Simulation summary

a single Ta adatom on bare WC(0001), ending in W (unreacted with the surface) was studied in r²SCAN+rVV10 (remark: this method missed its lab check), where its energy required to remove the adatom from the surface to vacuum as a free atom equals 6.66 eV.